According to r2SCAN meta-GGA, the (001) facet of LiTiGa6 (space group P4/mmm) has a surface energy of 0.54 J/m².
At the HSE06 hybrid DFT level, Ga2Si2O7 (space group C2/c) shows a volume of 11.1 Å³ per atom.
According to r2SCAN+rVV10, SrZn2As2 (space group P-3m1) has a density of 5.54 g/cm³, an energy above competing phases of -91 meV/atom and a cohesive energy of 3.10 eV/atom.
According to full matrix elements in PBEsol, on HSE06's bands, MgBeSi2P4 (space group I-4) has an electron mobility from full matrix elements of 710 cm²/(V s).